Crystal & Symmetry & Method & Remark & Result \\
\hline
Ag2GeS2Te & #36 & MS0 & - & reciprocal of the direction-averaged inverse hole effective mass 0.224 m0 \\
Ti3Fe2Pd & #123 & EAM (force field) & without LO-TO splitting & top zone-centre optical mode 264 cm⁻¹ \\